Calculated properties

[LDA] O-doped wurtzite Al₀.₇₅Sc₀.₂₅N with O on 6.25% of anion sites and charge-compensating vacancies on 2.08% of cation sites, (0001) film at +1% biaxial strain, one quasi-random Al35Sc12N45O3 cell, uniform polarization reversal through the layered hexagonal structure (remark: the same calculation in r2SCAN+rVV10 missed its lab check; real films switch at far lower fields): intrinsic coercive field from the path's steepest slope (forward) = 20.2 MV/cm, intrinsic coercive field from the path's steepest slope (backward) = 18.8 MV/cm
[LAK on r²SCAN geometries] amorphous oxide of Ga and Zn in the atomic ratio 5:1, Ga atom (bonded to 4 O; 3.85 Å from the defect) at interstitial H (charge -1; as H on metal; nearest metals Ga at 1.6 Å, Zn at 1.9 Å, Ga at 3.0 Å, Ga at 3.2 Å and Ga at 3.2 Å) (remark: such values missed their lab check; a learned potential made the glass; usually not the lowest form at this charge): quadrupole coupling C_Q of ⁷¹Ga = 15.8 MHz
[GGA-PBEsol] hydroxylated (101) face of α-cristobalite SiO₂ with 4.9 OH nm⁻² present as single silanols, band of the antisymmetric Si-C stretch of CH3 bonded to Si (mixed with the rock of CH3 bonded to Si; one mode per cell) at the reacting site after the step O-H* + SiMe3(NMe2) → O-SiMe3* + HNMe2, 1.6 nm² cell (remark: such values missed their lab check in r2SCAN+rVV10; the product may have lower forms; less sure, as it couples to atoms that were held): harmonic wavenumber = 674 cm-1
[rev-vdW-DF2] dissociation of the RhO(1,3-cyclohexadiene) adsorbate into Rh(1,3-cyclohexadiene)* and O* on Rh(100), chd: 1,3-cyclohexadiene (remark: this method puts whole depositions too far uphill): reaction energy (each species adsorbed separately) = -0.08 eV